Within r²SCAN, vacant O site near the boundary between non-crystalline Y2O3 and non-crystalline SiO2 (interface 1, depth 0.7 Å into a-Y2O3, CN(Si) = 1, CN(Y) = 3, Fermi energy at the a-Y2O3 VBM, molecular O2 as reference) (remark: one site in one model; not checked against measurements) is found to have a ΔE_f, charge state 0 of 6.21 eV.
Pt(Al) in AlN (aluminum nitride) (charge +1, spin 1, about C3v symmetry, nucleus: Al with 4 N at 1.88 to 1.94 Å, 3.22 Å from the atom with the most spin, mean of 3 alike) was studied in PBEsol on HSE06 geometries, where its quadrupole coupling constant C_Q(²⁷Al) equals 3.65 MHz and its Voronoi spin population of the atom equals 0.005 electrons.
Within transition-state theory on RPBE//r2SCAN+rVV10, the reaction O-H* + Si2Cl6 → O-Si(SiCl3)Cl2* + HCl (first ligand exchange; SiCl3 = trichlorosilyl) on hydroxylated α-Al2O3(0001), with 5.1 terminal OH and 5.1 bridging OH per nm² (1.37 nm² cell) (remark: r2SCAN+rVV10 missed its lab check on barriers; a higher saddle may lie on the way) is found to have a log10(r/s⁻¹) per free site from the gas at 1 Torr and 100 °C of -16.5, a log10(r/s⁻¹) per free site from the gas at 1 Torr and 200 °C of -13.2, a log10(r/s⁻¹) per free site from the gas at 1 Torr and 300 °C of -11.1 and a log10(r/s⁻¹) per free site from the gas at 1 Torr and 400 °C of -9.5.
Within PBEsol ΔSCF on r2SCAN+rVV10 geometries, an O atom (in C4H13N2OZr; bonded to H and Zr; accepting an H bond from O) of the adsorbed product of the step O-Zr(NMe2)3* + H2O → O-Zr(NMe2)2(OH)* + HNMe2 (earlier: Zr(NMe2)4 binds at O-H and loses NMe2 as HNMe2) on hydroxylated h-La2O3(0001) with 10.0 OH nm⁻² (surface coverage 0.83 nm⁻²) (remark: not checked against measurements; one of several forms of this termination; the surface is metastable, as it has a lower form; the product may have lower forms; a little less sure, as it converged slowly) is found to have a shift in O 1s core ionisation energy relative to oxygen attached to 2 H in H2O gas of -5.57 eV.
CH2CHCHCH2-precovered Ru(0001) (2.0 CH2CHCHCH2 per nm²) with adsorbed N2O (cell cross-section 1.02 nm^2) was studied in rev-vdW-DF2 (remark: this method missed its lab check on clean surfaces), where its adsorption energy E_ads (negative = bound) equals -1.47 eV.
The band of the torsion of OH bonded to Si (mixed with the motion of the slab's own bonds; skeletal bend at Si bonded to four O; one mode per cell) at the reacting site before the step O-H* + (O)2Hf(NEtMe)2* → (O)3Hf(NEtMe)* + HNEtMe (earlier: Hf(NEtMe)4 binds at O-H and loses NEtMe as HNEtMe, then the grafted group loses NEtMe as HNEtMe to another O-H) on amorphous SiO2 slab bearing 4.1 OH per square nanometer of surface (supercell cross-section 1.5 nm²) was studied in r2SCAN+rVV10 (remark: one small patch, and a learned potential made the glass; less sure, as it couples to atoms that were held), where its share of the assigned vibration in the band equals 47 %.
An In atom (bonded to 6 O; 2.12 Å from the defect) at an O vacancy (charge +2; the missing O was bonded to 2 In, 1 Ga and 1 Zn; nearest metals Ga at 2.0 Å, In at 2.1 Å, Zn at 2.2 Å, In at 2.2 Å and In at 3.4 Å) in In-Ga-Zn oxide (amorphous, 3:2:1 metal atomic ratio) was studied in HSE06 on r2SCAN geometries (remark: such values missed their lab check, which had only other elements; a learned potential made the glass), where its ¹¹⁵In quadrupole coupling C_Q (eQV_zz/h) equals -195 MHz.
An O atom (bonded to 2 Si at 1.62 to 1.65 Å with an angle of 129°; 1.5 Å from the defect's centre; 1.9 Å into the amorphous SiO2 from the interface) at a regular Si-Si bond with added 2 H (charge 0; 1.2 Å into the amorphous SiO2 from the interface) in a stack of Si(001) with an overlayer of SiO2 was studied in HSE06 ΔSCF (remark: atoms' shifts narrowly missed their lab check; one small model of the interface), where its oxygen 1s binding energy minus its average over the interior of the amorphous SiO2 lacking the defect equals -0.43 eV.